rhombohedral SrLaScSnO<sub>6</sub> (R3) was studied in PBE0, where its calculated band gap equals 6.86 eV.
Within LDA, the neutral point defect Cu<sub>i</sub> in trigonal Y<sub>3</sub>NiCu<sub>2</sub>Al<sub>3</sub> (P31m) (calculated in a cell of 27 atoms) is found to have a density of states within about 0.4 eV of the Fermi level of 0.645 states/eV per atom.
Within HISS, orthorhombic Mn<sub>2</sub>Al<sub>5</sub>Ga (Cmmm) is found to have a net magnetic moment of 0.92 μB per atom.
monoclinic Cu<sub>4</sub>C<sub>4</sub>N<sub>4</sub>Se<sub>3</sub>S (Cm) was studied in HSE06, where its calculated band gap equals 3.13 eV.
Within PET-OMAD-S (machine-learned potential), the rhombohedral SrCa<sub>2</sub>Zn<sub>2</sub>Ga<sub>2</sub> (11-20) surface (R-3m) (d<sub>slab</sub> = 6.7 Å) is found to have a surface energy of 0.76 J/m².
A (001) film of TaPt<sub>2</sub> (approximately 10 Å thick, with Pd on the outermost Pt sites) was studied in PBEsol, where its work function equals 4.88 eV.
Within r2SCAN, the point defect Si<sub>Ge</sub> (6-fold site) in rhombohedral Al<sub>6</sub>Ge<sub>5</sub> (R-3c) (1/30 substitution) is found to have a lattice constant a of 11.45 Å, a lattice constant c of 11.67 Å, a mean distance from the doped site to its 6 nearest neighbours of 2.574 Å and a change in volume per atom of -0.129 %.
cubic Fe (Fm-3m) was studied in vdW-DF-C09, where its density of states within about 0.2 eV of the Fermi level equals 1.636 states/eV per atom, its mean Fermi velocity equals 3.709 10⁵ m/s and its spin polarisation near the Fermi level equals -5.08 %.